Hf4TaC3N2 (Cm), neutral N vacancy (next to 4 Hf and 2 Ta), 30-atom cell / DFT-PBEsol / N(E) within ~0.4 eV of E$_{F}$: 0.257 states/eV per atom